{"compound": "Mg2Sc2MnS6", "system": "(110) thin film, about 10 Å thick (on the ordered crystal's own axes), with Te for the outermost S", "method": "r²SCAN", "ionization energy [eV]": 5.61}
{"compound": "InSnBr3", "space_group": "R-3", "system": "(10-11) surface, 12.8 Å film", "method": "HSE", "ionization energy [eV]": 5.64}
{"compound": "Rb4SSe", "space_group": "P4/mmm", "system": "(101) surface, 4.5 Å film", "method": "MS0", "ionization energy [eV]": 2.94}
{"compound": "InGa2AlSe6", "space_group": "C2/c", "system": "(110) surface, 8.4 Å film", "method": "HSE12", "ionization energy [eV]": 6.56}
{"compound": "NaNiO2", "space_group": "Pmmn", "system": "(100) surface, 7.0 Å film", "method": "HSE", "ionization energy [eV]": 4.69}
{"compound": "CsClF", "space_group": "I4/mmm", "system": "(110) surface, 9.0 Å film", "method": "r²SCAN", "ionization energy [eV]": 6.41}
{"compound": "α-cristobalite GeO2", "space_group": "P41212", "system": "(001) surface, 5.4 Å film", "method": "HSE", "ionization energy [eV]": 9.22}
{"compound": "LaTaN2O", "space_group": "Pmc21", "system": "(010) surface, 11.3 Å film", "method": "HSE", "ionization energy [eV]": 5.56}